Within r2SCAN+rVV10//rev-vdW-DF2, SiH2I2 on NiSi2(111) with Si termination and an Ni precoverage of 15.6 per nm² (1.15 nm² cell) (remark: the same calculation in rev-vdW-DF2 missed its lab check on clean surfaces; an adsorbed state may be short-lived; it may split as it lands; it binds differently on the clean surface) is found to have a shift in adsorption energy vs. the clean surface (positive if weaker) of -2.53 eV. Within r2SCAN+rVV10//rev-vdW-DF2, SiH2I adsorbed on Si-terminated NbSi2(10-12) precovered with 3.9 N(CH3)2 per nm² (1.53 nm² cell) (remark: the same calculation in rev-vdW-DF2 missed its lab check on clean surfaces; the layer rearranges into a higher form than its reference, and a lower one may exist; a bond is so stretched that an adsorbate may be little more than its pieces) is found to have a shift in adsorption energy vs. the clean surface (positive if weaker) of 0.61 eV. NH2 adsorbed on Ir(211) precovered with 1.6 (Cp) per nm² (1.82 nm² cell) was studied in r2SCAN+rVV10//rev-vdW-DF2 (remark: the same calculation in rev-vdW-DF2 missed its lab check on clean surfaces; the clean surface's cell may differ in width), where its shift in adsorption energy vs. the clean surface (positive if weaker) equals 0.20 eV. OH adsorbed on a Rh(111) slab already carrying 2.5 Me-amd per nm² (1.57 nm² cell, Me-amd: N,N'-dimethylacetamidinate) was studied in r2SCAN+rVV10//rev-vdW-DF2 (remark: the same calculation in rev-vdW-DF2 missed its lab check on clean surfaces; the slab's lower magnetic state isn't used; the clean surface's cell may differ in width), where its shift in adsorption energy vs. the clean surface (positive if weaker) equals -0.01 eV. Al(CH3)3 adsorbed on Al-terminated Al3Ta(110) precovered with 17.2 Al per nm² (1.4 nm² cell) was studied in rev-vdW-DF2 (remark: this method missed its lab check on clean surfaces; an adsorbed state may be short-lived; it binds differently on the clean surface), where its shift in adsorption energy vs. the clean surface (positive if weaker) equals 0.46 eV. Within r2SCAN+rVV10//rev-vdW-DF2, Al(CH3)3(ads) on (Al,Sc)-terminated Al3Sc(111) with I preadsorbed at 5.2 nm⁻² (1.16 nm² cell) (remark: the same calculation in rev-vdW-DF2 missed its lab check on clean surfaces; it binds differently on the clean surface) is found to have a shift in adsorption energy vs. the clean surface (positive if weaker) of 0.50 eV. MoO2F2 on CO-precovered Mo(110) (10.7 CO/nm²) (1.12 nm² cell) was studied in rev-vdW-DF2 (remark: this method missed its lab check on clean surfaces; it may split as it lands), where its shift in adsorption energy vs. the clean surface (positive if weaker) equals 1.62 eV. Within rev-vdW-DF2, Ti(CH3)Cl3 on Al3Ti(110) with Al termination and an Cl precoverage of 10.0 per nm² (1.4 nm² cell) (remark: this method missed its lab check on clean surfaces; the surface itself rearranges; an adsorbed state may be short-lived; the layer has a lower arrangement that the search missed; may include a further rebuilding of the surface; the clean surface was searched harder than the layer; it binds differently on the clean surface) is found to have a shift in adsorption energy vs. the clean surface (positive if weaker) of 1.83 eV. Within RPBE//rev-vdW-DF2, TiF2 adsorbed on Al-terminated γ-TiAl(110) precovered with 17.5 Al per nm² (1.37 nm² cell) (remark: the same calculation in rev-vdW-DF2 missed its lab check on clean surfaces; may include the slab's own magnetism) is found to have a shift in adsorption energy vs. the clean surface (positive if weaker) of 0.44 eV. HI(ads) on (Co,Si)-terminated CoSi(100) with I preadsorbed at 6.0 nm⁻² (1.17 nm² cell) was studied in rev-vdW-DF2 (remark: this method missed its lab check on clean surfaces; it binds differently on the clean surface), where its shift in adsorption energy vs. the clean surface (positive if weaker) equals 0.46 eV. PtF6 adsorbed on Si-terminated PtSi(011) (axes b < a < c) precovered with 5.7 Cl per nm² (1.58 nm² cell) was studied in optB88-vdW//rev-vdW-DF2 (remark: the same calculation in rev-vdW-DF2 missed its lab check on clean surfaces; the surface itself rearranges; the layer rearranges into a higher form than its reference, and a lower one may exist; an adsorbed state may be short-lived; it may split as it lands), where its shift in adsorption energy vs. the clean surface (positive if weaker) equals 2.04 eV. SiH4 adsorbed on Si-terminated IrSi(011) (axes b < a < c) precovered with 4.4 PF3 per nm² (1.57 nm² cell) was studied in r2SCAN+rVV10//rev-vdW-DF2 (remark: the same calculation in rev-vdW-DF2 missed its lab check on clean surfaces; an adsorbed state may be short-lived), where its shift in adsorption energy vs. the clean surface (positive if weaker) equals 0.02 eV. CH3CHOH adsorbed on a Ru(0001) slab already carrying 3.1 Me-amd per nm² (1.59 nm² cell, Me-amd: N,N'-dimethylacetamidinate) was studied in optB88-vdW//rev-vdW-DF2 (remark: the same calculation in rev-vdW-DF2 missed its lab check on clean surfaces; the clean surface's cell may differ in width), where its shift in adsorption energy vs. the clean surface (positive if weaker) equals 0.82 eV. H2O adsorbed on Ru/Si-terminated CsCl-type RuSi(110) precovered with 14.4 Si per nm² (0.97 nm² cell) was studied in optB88-vdW//rev-vdW-DF2 (remark: the same calculation in rev-vdW-DF2 missed its lab check on clean surfaces; it binds differently on the clean surface), where its shift in adsorption energy vs. the clean surface (positive if weaker) equals 0.20 eV. Within rev-vdW-DF2, AlH(CH3)* on acac-precovered Al-terminated RuAl(100) (2.5 acac per nm²) (1.61 nm² cell, acac: acetylacetonate) (remark: this method missed its lab check on clean surfaces; the clean surface's cell may differ in width) is found to have a shift in adsorption energy vs. the clean surface (positive if weaker) of -0.92 eV. Within r2SCAN+rVV10//rev-vdW-DF2, NiCp(NO) adsorbed on Al/Ni-terminated NiAl(110) precovered with 22.4 Ni per nm² (0.94 nm² cell) (remark: the same calculation in rev-vdW-DF2 missed its lab check on clean surfaces; the surface itself rearranges; may include the slab's own magnetism; the layer rearranges into a higher form than its reference, and a lower one may exist; an adsorbed state may be short-lived; it binds differently on the clean surface) is found to have a shift in adsorption energy vs. the clean surface (positive if weaker) of -1.03 eV. Within optB88-vdW//rev-vdW-DF2, atomic Si adsorbed on Ni-terminated δ-Ni2Si(100) (axes b < a < c) precovered with 3.8 SiCl per nm² (1.05 nm² cell) (remark: the same calculation in rev-vdW-DF2 missed its lab check on clean surfaces; the surface itself rearranges) is found to have a shift in adsorption energy vs. the clean surface (positive if weaker) of -0.05 eV. Within r2SCAN+rVV10//rev-vdW-DF2, Ti(CH3CH(CH3)O)4 adsorbed on Si-terminated C54-TiSi2(111) precovered with 7.7 Cl per nm² (1.82 nm² cell) (remark: the same calculation in rev-vdW-DF2 missed its lab check on clean surfaces; the surface itself rearranges; an adsorbed state may be short-lived; may include a further rebuilding of the surface; the clean surface was searched harder than the layer; it binds differently on the clean surface) is found to have a shift in adsorption energy vs. the clean surface (positive if weaker) of 1.28 eV. Within rev-vdW-DF2, W(CH3)6 adsorbed on the silicon-terminated (112) face of tetragonal WSi2 already carrying 14.5 silicon adatoms per square nanometer (1.24 nm² cell) (remark: this method missed its lab check on clean surfaces; an adsorbed state may be short-lived; the search may have missed a lower arrangement of the layer; it binds differently on the clean surface) is found to have a shift in adsorption energy vs. the clean surface (positive if weaker) of -0.10 eV. atomic I on tetragonal-phase MoSi2(112), Si termination, precovered by 2.4 (CH3)3CN groups per nm² (1.65 nm² cell) was studied in RPBE//rev-vdW-DF2 (remark: the same calculation in rev-vdW-DF2 missed its lab check on clean surfaces; the clean surface's cell may differ in width), where its shift in adsorption energy vs. the clean surface (positive if weaker) equals 0.60 eV. SiH2Cl adsorbed on Si-terminated MnP-type RhSi(011) (axes b < a < c) precovered with 4.4 PF3 per nm² (1.58 nm² cell) was studied in r2SCAN+rVV10//rev-vdW-DF2 (remark: the same calculation in rev-vdW-DF2 missed its lab check on clean surfaces; an adsorbed state may be short-lived), where its shift in adsorption energy vs. the clean surface (positive if weaker) equals 0.82 eV. Within optB88-vdW//rev-vdW-DF2, Cu(acac)2 adsorbed on Al-terminated θ-CuAl2(001) precovered with 16.4 H per nm² (1.83 nm² cell, acac: acetylacetonate) (remark: the same calculation in rev-vdW-DF2 missed its lab check on clean surfaces; the surface itself rearranges; the layer rearranges into a higher form than its reference, and a lower one may exist; it may split as it lands; may include a further rebuilding of the surface; the clean surface was searched harder than the layer; it binds differently on the clean surface) is found to have a shift in adsorption energy vs. the clean surface (positive if weaker) of 0.49 eV. RhCl3(ads) on (Al,Rh)-terminated RhAl(110) with H preadsorbed at 11.9 nm⁻² (1.01 nm² cell) was studied in rev-vdW-DF2 (remark: this method missed its lab check on clean surfaces; it may split as it lands; an adsorbed state may be short-lived), where its shift in adsorption energy vs. the clean surface (positive if weaker) equals 0.04 eV. Within rev-vdW-DF2, adsorbed SiH3CH3 on iPr-dad-precovered (0.6 nm⁻²) Ni/Si-terminated NiSi(111) (1.54 nm² cell, iPr-dad: 1,4-diisopropyl-1,4-diazabutadiene) (remark: this method missed its lab check on clean surfaces; an adsorbed state may be short-lived; the clean surface's cell may differ in width) is found to have a shift in adsorption energy vs. the clean surface (positive if weaker) of -0.01 eV. Within r2SCAN+rVV10//rev-vdW-DF2, Al(C2H5)3_ad on the CoAl(110) facet terminated by both Al and Co and already bearing C2H5 at a surface density of 4.4 nm⁻² (0.91 nm² cell) (remark: the same calculation in rev-vdW-DF2 missed its lab check on clean surfaces; an adsorbed state may be short-lived; it may split as it lands; the slab's lower magnetic state isn't used; it binds differently on the clean surface) is found to have a shift in adsorption energy vs. the clean surface (positive if weaker) of 1.17 eV.